Simulation summary

PBE+D3(BJ) predicts that MgCd2Zn3O6 in Pm (remark: doubtful: it includes the strain energy of another functional's geometry) has an enthalpy of mixing ΔH_mix from the Pm end members MgZnO2 and CdZnO2 of 51.52 meV per atom.
PBE gives the neutral point defect O_i in BST50 in Pm, No. 6 (30-atom cell, from the pure elements) (remark: doubtful: it includes the strain energy of another functional's geometry) a defect formation enthalpy ΔHf of 2.01 eV.
WC gives a (010) film of titanium monosilicide (about 10 Å thick, with Mo for the outermost Ti) a DOS near EF (about ±0.2 eV) of 0.885 states/eV per atom.
LAK gives a (001) slab of ZnSn2O5 in Cmcm, No. 63 (15.6 Å film) (remark: doubtful: it includes the strain energy of another functional's geometry) an E_surf of 1.87 J m-2.
PBEsol predicts that a (111) slab of fcc cobalt (22.0 Å film) has an E_surf of 2.51 J m-2. In experiments on Co (Fm-3m), the mean surface energy is 2.282 J/m² (high temperature, near melting point).
PBEsol gives the point defect P_Si in Ge7Si in P3m1, No. 156 (1 in 4) (remark: doubtful) a net spin magnetisation per cell of 0.320 μ_B and a largest atomic spin magnetic moment of 0.022 μ_B.
revTPSS gives Mn3Fe3Sb2P in P-6, No. 174 (remark: doubtful: it includes the strain energy of another functional's geometry) an E_f of -0.12 eV atom⁻¹.
PBE gives aluminum (remark: doubtful) a DOS near EF (about ±0.4 eV) of 0.421 states/eV per atom.